Simulation summary

[hybrid DFT (HSE06)] amorphous N57.14Si42.86, Rh_Si, mean over sites (remark: this method missed its lab check in oxides; a learned potential made the glass; often inside a band): vertical defect level above Ev, charge state -2 to -3 = 4.02 eV, vertical trap depth below the conduction band edge for q = -2 → -3 = 0.19 eV